[dielectric-dependent r2SCAN hybrid on r2SCAN geometries] AlN (P6_3mc), germanium on the aluminum site at the undissociated basal-plane screw dislocation, Burgers vector 1/3⟨11-20⟩, line along ⟨11-20⟩, core structure: shuffle set, in the middle of a six-membered ring, one defect per 12.4 Å of line (remark: the same calculation in r2SCAN missed its lab check in Si): Eb to the dislocation (q = +1, Eb > 0 attractive) = 0.13 eV
[HSE06 on r2SCAN geometries] GaAs (F-43m), substitutional P on the As site at the Ga-core undissociated 60° dislocation, Burgers vector 1/2⟨110⟩, line along ⟨110⟩, glide plane (111), core structure: glide set, with a 5/7 ring and a single period, one defect per 16.0 Å of line (remark: the same calculation in r2SCAN missed its lab check in Si): Eb to the dislocation (q = 0, Eb > 0 attractive) = 0.13 eV